At the r2SCAN meta-GGA level, the ruthenium germanide Ru₃Ge₄ in C2/m shows an average distance from the Ru site to its first coordination shell of 2.611 angstrom.